Computed values

* ordered In0.5Ga1.5Te5 [Cm]: DFT-LDA (remark: doubtful: it includes the strain energy of another functional's geometry) formation energy referenced to the Cc phases of In2Te5 and Ga2Te5 3.225 meV per atom